Simulation summary

Compound  Symmetry  System  Method  Remark  Result  measured
MnW3B8  Pm  -  PBEsol+DMFT  -  maximum long-time d-shell magnetic moment in the paramagnetic phase 1.189 μ_B; instantaneous d-shell moment (maximum over sites) 2.302 μ_B; quasiparticle mass renormalization 1.688  -
La2FeZnC  P4/mmm  gallium at the zinc position (Ga_{Zn}), 1 out of 6  DFT (PBEsol)  doubtful  lattice parameter along the a axis 5.267 Å; lattice constant c 3.650 Å; doped-site bond distance d_avg, averaged over the 8 nearest neighbours 3.207 Å; per-atom volume change ΔV/V0 0.515 %  -
stannite-type Cu2HgSnSe4  -  -  HISS  -  calculated maximum gap around the Fermi energy 0.812 eV; calculated electronic gap between occupied and empty levels 0.812 eV  band gap 0.17 eV (stannite, 300 K, direct)
ordered Ge0.25Si0.75  Pmm2  neutral silicon monovacancy (V_{Si}) (next to 2 Ge and 2 Si), 32 atoms/cell  SCAN+rVV10  doubtful: the moment doesn't fit the electron count, so bands are partly filled on this k-mesh  total magnetization of the cell 0.813 μ_B; maximum spin magnetic moment on a single atom 0.183 μ_B  -
BaZn2Bi2  I4/mmm  (100) surface plane, d_slab = 5.0 Å  DFT (PBEsol)  -  electronic density of states near the Fermi level (within about 0.2 eV) 0.571 states/eV per atom  -
Sn6SiO8  I-4m2  Ti substituting for Sn, 1 in 12  DFT (r2SCAN)  -  energy of substitution -0.98 eV  -
V5MoFe2  I4/mmm  cobalt at the iron position (Co_{Fe}), with 12.5% cobalt  DFT (r2SCAN)  doubtful  electronic density of states near the Fermi level (within about 0.4 eV) 0.743 states/eV per atom; degree of spin polarisation around EF 12.09 %; total magnetization of the cell 4.4 μ_B; maximum spin magnetic moment on a single atom 2.167 μ_B  -
PdSiS3  C2/m  -  rev-vdW-DF2  -  mean atomic volume 20.6 Å³ per atom  -
Fe2CoPt2Ni  P4mm  (110) surface plane, d_slab = 5.6 Å  hybrid DFT (HSE06)  doubtful  degree of spin polarisation around EF -40.90 %  -
MoNi2Si3  R3m  -  DFT (r2SCAN)  -  lattice parameter along the a axis 3.742 Å; lattice constant c 20.20 Å; crystallographic density Dx 6.051 g/cm3; average nearest-neighbor distance 2.319 Å; shortest interatomic distance 2.262 Å  -
SnGe2Si7  Imm2  neutral Si-on-Ge antisite (next to 2 Si and 2 Sn), 50-atom cell, from the pure elements  r2SCAN+SOC  doubtful: it includes the strain energy of another functional's geometry  energy of formation 0.06 eV  -
SrAl4Ga2  Pmm2  -  hybrid DFT (HSE06)  doubtful: it includes the strain energy of another functional's geometry  E_form -0.18 eV/atom  -
FeIr2Ni  I-4m2  (100) surface plane, d_slab = 5.5 Å  hybrid DFT (HSE06)  doubtful  work function φ 4.74 eV  -
Ag2Ga2STe3  C2  -  hybrid DFT (HSE06)  -  mean interatomic distance between gallium and its 4 nearest neighbouring atoms 2.554 Å  -
Ca4HfNb3N8  R-3m  -  DFT (PBEsol)  -  electronic density of states near the Fermi level (within about 0.4 eV) 0.293 states/eV per atom  -
CaMgTi2O6  R3  gallium at the magnesium position (Ga_{Mg}), 1 out of 4  DFT (PBEsol)  -  energy of substitution 3.44 eV  -
RhNiAl2  Fm-3m  (110) surface, 12.4 Å film  DFT (r2SCAN)  -  electronic density of states near the Fermi level (within about 0.2 eV) 0.489 states/eV per atom  -
InGa5S6  P3m1  zinc at the indium position (Zn_{In}), 1 out of 4  rVV10  doubtful  total magnetization of the cell 0.331 μ_B; maximum spin magnetic moment on a single atom 0.023 μ_B  -
DyCd  Pm-3m  -  hybrid DFT (HSE06)  -  electronic density of states near the Fermi level (within about 0.2 eV) 3.406 states/eV per atom; degree of spin polarisation around EF -77.74 %; maximum spin magnetic moment on a single atom 4.915 μ_B  -
GaAl2BN4  I-4  -  r2SCAN+D3(BJ)-ATM  -  electron effective mass 0.45 m_0  -
TaMo6  R-3  -  DFT (PBEsol)  -  electronic density of states near the Fermi level (within about 0.4 eV) 0.553 states/eV per atom  -
ScPd2In2  P-3m1  (0001) surface plane, d_slab = 5.5 Å  PET-OMAD-S (machine-learned potential)  -  surface formation energy 0.97 J/m2  -
SrIn5  P6/mmm  (10-10) surface, 9.0 Å film  DFT-LDA  -  work function φ 3.85 eV  -
Co2PtNi2Al5  -  (101) film, about 8 Å thick (on the ordered crystal's own axes), with Si for the outermost Al  DFT (r2SCAN)  -  electronic density of states near the Fermi level (within about 0.2 eV) 0.428 states/eV per atom; degree of spin polarisation around EF 20.36 %; maximum spin magnetic moment on a single atom 1.791 μ_B  -
Cu2ZnSnS4  I-4  calcium at the zinc position (Ca_{Zn}), 1 out of 4  vdW-DF2  -  calculated maximum gap around the Fermi energy 0.456 eV; calculated electronic gap between occupied and empty levels 0.456 eV  -
ordered Mg0.5Cd1.5Cu3Ga  P3m1  -  DFT (PBEsol)  -  electronic density of states near the Fermi level (within about 0.4 eV) 0.203 states/eV per atom; mixing enthalpy with respect to P63/mmc Mg2Cu3Ga and P63/mmc Cd2Cu3Ga -9.289 meV per atom  -
Rb2ZrClBr5  I4mm  selenium at the chlorine position (Se_{Cl}), 1 out of 4  optB88-vdW  -  total magnetization of the cell 1.001 μ_B; maximum spin magnetic moment on a single atom 0.425 μ_B  -
YPd2Sb  P6_3/mmc  neutral antimony monovacancy (V_{Sb}), 32-site supercell, all Δμ = 0 relative to the elemental phases  DFT (PBEsol)  -  energy of formation 2.84 eV  -
CoPtNiAl  R3m  (11-20) surface plane, d_slab = 6.7 Å  hybrid DFT (HSE06)  -  electronic density of states near the Fermi level (within about 0.2 eV) 0.216 states/eV per atom; degree of spin polarisation around EF -3.80 %; maximum spin magnetic moment on a single atom 2.049 μ_B  -
Cr4GeC2As  P-6m2  (11-20) surface plane, d_slab = 5.9 Å  DFT (PBEsol)  -  surface formation energy 2.26 J/m2  -
ZrPd2Cu  -  (100) thin film, thickness ≈ 8 Å, indexed as {110} in the underlying tetragonal cell, Ag substituted for the outermost Cu  hybrid DFT (HSE06)  -  work function φ 4.10 eV  -
MgHfZrAg  P4mm  (110) surface plane, d_slab = 6.7 Å  DFT-LDA  doubtful: it includes the strain energy of another functional's geometry  surface formation energy 1.72 J/m2  -